Simulation summary

Compound  System  Functional  Remark  Result
In₂O₃ with an amorphous structure  In atom (bonded to 6 O; 2.72 Å from the defect) at interstitial H (charge -1; as a hydroxyl; nearest metals In at 2.6 Å, In at 2.7 Å, In at 3.0 Å, In at 3.2 Å and In at 3.2 Å)  LAK on r²SCAN geometries  such values missed their lab check, which had only other elements; a learned potential made the glass; it may ionize in a larger cell; metals trap two of the electrons, and in HSE06 such forms are almost never as stable as charge +1; includes a lasting rearrangement of the glass  C_Q(¹¹⁵In) 258 MHz
amorphous In-Ga-Zn oxide (In:Ga:Zn = 5:1:6)  In atom (bonded to 6 O; to 5 O without the defect; 3.69 Å from the defect) at an O vacancy holding one H (charge -1; as H on metal; the missing O was bonded to 1 In, 1 Ga and 1 Zn; nearest metals In at 1.7 Å, In at 2.0 Å, In at 2.3 Å, Zn at 2.3 Å and Zn at 3.7 Å)  r2SCAN  such values missed their lab check, which had only other elements; a learned potential made the glass; the structure isn't a minimum in HSE06; metals trap two of the electrons, and in HSE06 such forms are almost never as stable as charge +1  C_Q(¹¹⁵In) -143 MHz; ηQ 0.30
amorphous InGaZnO4 of low density (4.75 g/cm³)  In atom (bonded to 5 O at 2.09 to 2.19 Å), defect-free, quenched sample 4  r²SCAN with semicore states  such values missed their lab check, which had only other elements; a learned potential made the glass; the sign means little, as η is near 1  C_Q(¹¹⁵In) 258 MHz
amorphous In-Ga-Zn oxide (In:Ga:Zn = 5:1:3)  In atom (bonded to 4 O and 1 H; to 5 O without the defect; 2.03 Å from the defect) at interstitial H (charge -1; as H on metal; nearest metals In at 2.0 Å, In at 2.0 Å, Zn at 2.4 Å, Zn at 2.8 Å and In at 3.6 Å)  HSE06 on r²SCAN geometries  such values missed their lab check, which had only other elements; a learned potential made the glass; usually not the lowest form at this charge  C_Q(¹¹⁵In) -171 MHz
amorphous InGaO_x (In/Ga = 3/1)  In atom (bonded to 6 O; 3.41 Å from the defect) at an O vacancy holding one H (charge -1; as H on metal; the missing O was bonded to 2 In and 1 Ga; nearest metals In at 2.0 Å, In at 2.0 Å, In at 3.4 Å, In at 3.4 Å and In at 3.5 Å)  r2SCAN  such values missed their lab check, which had only other elements; a learned potential made the glass; metals trap two of the electrons, and in HSE06 such forms are almost never as stable as charge +1  C_Q(¹¹⁵In) 319 MHz; ηQ 0.35
amorphous InZnO_x (In/Zn = 5/1)  In atom (neighbours O at 2.06, 2.07, 2.13 and 2.16 Å; H at 1.83 Å; nearest metal Zn at 3.04 Å; 1.83 Å from the defect) at an O vacancy holding two H (charge 0; as two H on metals; the missing O was bonded to 3 In; nearest metals In at 2.0 Å, In at 2.1 Å, In at 2.3 Å, In at 2.8 Å and In at 3.3 Å)  LAK on r²SCAN geometries  such values missed their lab check, which had only other elements; a learned potential made the glass  C_Q(¹¹⁵In) 288 MHz; ηQ 0.71
a-In–Ga–Zn–O with cation ratio In:Ga:Zn = 2:2:1  In atom (bonded to 5 O; 2.70 Å from the defect) at interstitial H (charge -1; as a hydroxyl; nearest metals Ga at 2.3 Å, In at 2.7 Å, Ga at 2.9 Å, In at 2.9 Å and Ga at 2.9 Å)  HSE06 on r²SCAN geometries  such values missed their lab check, which had only other elements; a learned potential made the glass; metals trap two of the electrons, and in HSE06 such forms are almost never as stable as charge +1  C_Q(¹¹⁵In) -313 MHz
amorphous InGaO_x (In/Ga = 2/1)  In atom (bonded to 5 O and 1 H; to 6 O without the defect; 2.00 Å from the defect) at an O vacancy holding one H (charge -1; as H on metal; the missing O was bonded to 3 In and 1 Ga; nearest metals In at 1.7 Å, Ga at 2.2 Å, In at 2.2 Å, Ga at 2.5 Å and Ga at 3.5 Å)  r2SCAN  such values missed their lab check, which had only other elements; a learned potential made the glass; metals trap two of the electrons, and in HSE06 such forms are almost never as stable as charge +1  C_Q(¹¹⁵In) 259 MHz; ηQ 0.22
amorphous InGaO_x (In/Ga = 1/1)  In atom (bonded to 5 O and 1 H; to 6 O without the defect; 1.97 Å from the defect) at an O vacancy holding one H (charge +1; as H on metal; the missing O was bonded to 1 In and 2 Ga; nearest metals Ga at 1.8 Å, In at 2.0 Å, Ga at 2.7 Å, Ga at 3.0 Å and In at 3.2 Å)  HSE06 on r²SCAN geometries  such values missed their lab check, which had only other elements; a learned potential made the glass  C_Q(¹¹⁵In) 190 MHz
a-In–Ga–Zn–O with cation ratio In:Ga:Zn = 3:1:1  In atom (bonded to 5 O; 3.81 Å from the defect) at an O vacancy (charge +2; the missing O was bonded to 2 In, 1 Ga and 1 Zn; nearest metals Zn at 2.1 Å, In at 2.4 Å, Ga at 2.5 Å, In at 2.7 Å and Zn at 3.3 Å)  HSE06 on r²SCAN geometries  such values missed their lab check, which had only other elements; a learned potential made the glass; includes a lasting rearrangement of the glass  C_Q(¹¹⁵In) 164 MHz
a-In–Ga–Zn–O with cation ratio In:Ga:Zn = 1:1:4  In atom (bonded to 5 O at 2.06 to 2.53 Å), defect-free, quenched sample 4  r²SCAN with semicore states  such values missed their lab check, which had only other elements; a learned potential made the glass  C_Q(¹¹⁵In) 233 MHz
amorphous In-Ga-Zn oxide (In:Ga:Zn = 2:1:1)  In atom (bonded to 6 O at 2.11 to 2.44 Å) (the lower in coupling of 2 such), defect-free, quenched sample 4  r2SCAN  such values missed their lab check, which had only other elements; a learned potential made the glass  C_Q(¹¹⁵In) -156 MHz; ηQ 0.78
a-In–Ga–Zn–O with cation ratio In:Ga:Zn = 1:3:6  In atom (bonded to 6 O at 2.12 to 2.36 Å), defect-free, quenched sample 3  HSE06 on r²SCAN geometries  such values missed their lab check, which had only other elements; a learned potential made the glass  C_Q(¹¹⁵In) -189 MHz
amorphous In-Ga-Zn oxide (In:Ga:Zn = 3:2:1)  In atom (bonded to 5 O; 2.93 Å from the defect) at interstitial H (charge -1; as a hydroxyl; nearest metals In at 2.6 Å, In at 2.7 Å, In at 2.9 Å, In at 2.9 Å and Ga at 3.2 Å)  r2SCAN  such values missed their lab check, which had only other elements; a learned potential made the glass; it may ionize in a larger cell; metals trap two of the electrons, and in HSE06 such forms are almost never as stable as charge +1; the sign means little, as η is near 1  C_Q(¹¹⁵In) -193 MHz; ηQ 0.90
amorphous InZnO_x (In/Zn = 1/3)  In atom (bonded to 5 O; 2.89 Å from the defect) at interstitial H (charge -1; as a hydroxyl; nearest metals Zn at 2.4 Å, Zn at 2.5 Å, Zn at 2.6 Å, Zn at 2.6 Å and Zn at 2.7 Å)  LAK on r²SCAN geometries  such values missed their lab check, which had only other elements; a learned potential made the glass; it may ionize in a larger cell; metals trap two of the electrons, and in HSE06 such forms are almost never as stable as charge +1; the sign means little, as η is near 1  C_Q(¹¹⁵In) 86 MHz
a-In–Ga–Zn–O with cation ratio In:Ga:Zn = 4:1:1  In atom (bonded to 6 O; 3.61 Å from the defect) at an O vacancy holding two H (charge +2; as one H on metal and a hydroxyl; the missing O was bonded to 4 In; nearest metals In at 2.1 Å, In at 2.2 Å, In at 2.3 Å, In at 2.7 Å and In at 3.6 Å)  r2SCAN  such values missed their lab check, which had only other elements; a learned potential made the glass; includes a lasting rearrangement of the glass  C_Q(¹¹⁵In) 180 MHz; ηQ 0.52
amorphous In-Ga-Zn oxide (In:Ga:Zn = 4:2:3)  In atom (bonded to 6 O; 3.24 Å from the defect) at interstitial H (charge +1; as a hydroxyl; nearest metals In at 2.7 Å, Ga at 2.7 Å, In at 2.8 Å, In at 2.8 Å and Ga at 3.2 Å)  HSE06 on r²SCAN geometries  such values missed their lab check, which had only other elements; a learned potential made the glass  C_Q(¹¹⁵In) -328 MHz
amorphous In-Zn oxide (In:Zn = 1:1)  In atom (bonded to 5 O and 1 H; to 6 O without the defect; 1.98 Å from the defect) at an O vacancy holding one H (charge +1; as H on metal; the missing O was bonded to 4 In; nearest metals In at 2.1 Å, In at 2.1 Å, In at 2.4 Å, In at 2.5 Å and In at 3.6 Å)  r2SCAN  such values missed their lab check, which had only other elements; a learned potential made the glass  C_Q(¹¹⁵In) 86 MHz; ηQ 0.79
a-In–Ga–Zn–O with cation ratio In:Ga:Zn = 10:1:1  In atom (bonded to 6 O; to 5 O without the defect; 3.64 Å from the defect) at an O vacancy holding two H (charge 0; as two H on metals; the missing O was bonded to 3 In and 1 Zn; nearest metals In at 2.1 Å, In at 2.2 Å, Zn at 2.3 Å, In at 3.1 Å and In at 3.2 Å)  r2SCAN  such values missed their lab check, which had only other elements; a learned potential made the glass  C_Q(¹¹⁵In) 249 MHz; ηQ 0.33
amorphous InZnO_x (In/Zn = 1/5)  In atom (bonded to 6 O; 3.82 Å from the defect) at an O vacancy (charge 0; the missing O was bonded to 3 In; nearest metals In at 1.8 Å, In at 1.9 Å, In at 2.3 Å, Zn at 3.1 Å and Zn at 3.2 Å)  HSE06 on r²SCAN geometries  such values missed their lab check, which had only other elements; a learned potential made the glass  C_Q(¹¹⁵In) -177 MHz
a-In–Ga–Zn–O with cation ratio In:Ga:Zn = 3:1:2  In atom (bonded to 5 O and 1 H; to 6 O without the defect; 1.96 Å from the defect) at an O vacancy holding one H (charge +1; as H on metal; the missing O was bonded to 2 In, 1 Ga and 1 Zn; nearest metals Zn at 1.8 Å, In at 2.0 Å, In at 2.1 Å, Ga at 2.8 Å and Ga at 3.5 Å)  HSE06 on r²SCAN geometries  such values missed their lab check, which had only other elements; a learned potential made the glass  C_Q(¹¹⁵In) 215 MHz
a-In–Ga–Zn–O with cation ratio In:Ga:Zn = 2:1:2  In atom (bonded to 5 O; 3.86 Å from the defect) at an O vacancy (charge +2; the missing O was bonded to 2 In, 1 Ga and 1 Zn; nearest metals Ga at 2.1 Å, Zn at 2.4 Å, In at 2.4 Å, In at 2.6 Å and Ga at 3.2 Å)  HSE06 on r²SCAN geometries  such values missed their lab check, which had only other elements; a learned potential made the glass  C_Q(¹¹⁵In) -337 MHz
a-In–Ga–Zn–O with cation ratio In:Ga:Zn = 1:3:2  In atom (bonded to 4 O and 1 H; to 5 O without the defect; 2.07 Å from the defect) at an O vacancy holding one H (charge +1; as H on metal; the missing O was bonded to 1 In, 1 Ga and 1 Zn; nearest metals Zn at 1.8 Å, In at 2.2 Å, Ga at 2.7 Å, Zn at 3.3 Å and Zn at 3.7 Å)  LAK on r²SCAN geometries  such values missed their lab check, which had only other elements; a learned potential made the glass; the sign means little, as η is near 1  C_Q(¹¹⁵In) -271 MHz